Calculated properties

wurtzite-stannite Cu2MgSe4Si; HSE06+D3; formation energy per atom -0.7 eV atom⁻¹
SeSi8Te7 in R3m; r2SCAN+rVV10; formation energy per atom 0.2 eV atom⁻¹
HgNb6Te8 in P-3; r2SCAN+rVV10; formation energy per atom -0.5 eV atom⁻¹
Ba3MoO6 in P21/c; HSE06; formation energy per atom -2.6 eV atom⁻¹